{"formula": "SrNiF6", "sg": "R-3m", "case": "-3% biaxial strain in the (11-20) plane", "xc": "r2SCAN meta-GGA", "strain along the (11-20) plane normal [%]": 2.932}